Computed values

[r²SCAN] ytterbium scandium oxide (Yb3ScO6) (R-3): number of 2p electrons per oxygen atom in filled states = 4.9, mean energy of the filled oxygen 2p states measured from the valence band edge = -2.45 eV
[r²SCAN] intermetallic NiPtGa (P6_3/mmc): number of 3d electrons per nickel atom in filled states = 8.9, centre of gravity of the occupied Ni 3d states with respect to the Fermi energy = -1.58 eV, number of 5d electrons per platinum atom in filled states = 9.0, centre of gravity of the occupied Pt 5d states with respect to the Fermi energy = -3.70 eV, number of 4s electrons per gallium atom in filled states = 1.2, centre of gravity of the occupied Ga 4s states with respect to the Fermi energy = -7.52 eV